First-principles data

In experiments on unstrained Ga2O3 (α (corundum), R-3c), the smallest direct gap is 5.3 eV. LDA predicts that α-Ga2O3 (uniaxially strained by +2% along [0001], zero transverse strain) has a theoretical lowest direct band-gap energy E_dir of 2.632 eV. r²SCAN gives ZnSiN2 in R3m an atomic volume of 10.5 Å3/atom.